DFT results

Crystal	Symmetry	System	Functional	Remark	Calculated band gap [eV]
Zr2Sn	P4/nmm, tetragonal	-	PBEsol+SOC	-	0.00
orthorhombic MoF6	-	+1.5% uniaxial deformation along [001]	M05-2X	-	9.64
Fe5PdNi6	Cmmm	-	vdW-DF2	-	0.00
HfZr3N4	C2/m, monoclinic	+0.75% uniaxial deformation along [100]	r²SCAN	-	0.00
CaYAg2Sn2	P-3m1, trigonal	-	rev-vdW-DF2	-	0.00
CsTaF6	R-3m, rhombohedral	at the lattice parameters of RbTaF6	DD-r2SCANH	-	12.07
Mg3SnSi2O8	C2/m	-	r²SCAN	-	2.50
LiNaBi2Te4	Imma, orthorhombic	Imma configuration, 46% heteroatomic pairs	HSE06	-	1.74
Sc2VAsO8	I-4	+1% uniaxial strain along [001]	HSE06	-	4.29
Ca2MgSO6	Fm-3m, cubic	-	HSE06@PBE	-	4.92
K3AlF6	R-3, rhombohedral	-	GW (G0W0 from PBE)	-	10.39
Mg3STe2	Imm2, orthorhombic	-	GW (G0W0 from r2SCAN)	-	3.61
Hf2Mg2C	R-3m, rhombohedral	-	PBEsol	-	0.00
C10H5ClS3	P-1	-	RS-DDH	-	2.59
Zr2Ni12Si7	P-3, trigonal	ε_biax = -1.2% in the (11-20) plane	HSE06	-	0.00
CH4N2O	Pnma, orthorhombic	-	TASK	-	6.83
TiRh4Al5	P4/mmm, tetragonal	ε_biax = -1.5% in the (001) plane	WC	-	0.00
Cd2Pb3S3Se2	Imm2	-	HSE06	-	0.88
NaLi5Se6	R32, rhombohedral	-	HSE06	-	0.00
C12H12Br4CuN2	P-1, triclinic	at the lattice parameters of C12H12Cl4CuN2	r2SCAN+D3(BJ)-ATM	doubtful: a missing or small moment may come from starting with too little spin, or none	0.00
Ta3NbW2Cu2	Pmm2, orthorhombic	-	r2SCAN+rVV10	-	0.00
BiIn2YTe6	Cm, monoclinic	-	rev-vdW-DF2	doubtful: the gap is so narrow that the bands may be crossed or inverted	0.05
NbWMoSe6	Cm	-	HSE12	-	0.00
Na2HgSiSe3Te	Cm, monoclinic	-	HSE06	-	1.42
NaBaSrO6At	F-43m, cubic	-	DD-PBE0	-	3.43
Sc8C4S2TeSe	Imm2, orthorhombic	-	r²SCAN	-	0.00
BeCN2	I-42d, tetragonal	ε_biax = -0.75% in the (001) plane	PBE0	-	6.57
Pb4GeS2Se3	R-3m, rhombohedral	-	HISS	-	0.84
LaScRh2Te2	P-4m2, tetragonal	-	evGW@r2SCAN	-	0.75
Hg3Zn3S4Se2	P3m1, trigonal	-0.75% uniaxial deformation along [11-20]	r²SCAN	-	0.17
TaRhCoZn	F-43m, cubic	ε_biax = +2.4% in the (110) plane	r²SCAN	-	0.00
Pt2Al3	P-3m1, trigonal	-2% uniaxial deformation along [11-20]	HSE06	-	0.00